DFT results

[HSE06@PBE] α-quartz silicon dioxide, (0001)-oriented surface, 9.2 Å thin film: E_vac − E_VBM = 9.77 eV; vs observed: SiO2 (amorphous): ionisation energy = 9.4 eV
[PBE+D3(BJ)] Bi2Sb2SeTe5 (C2/m, No. 12), sheet, layer count 1: E_vac − E_VBM = 5.13 eV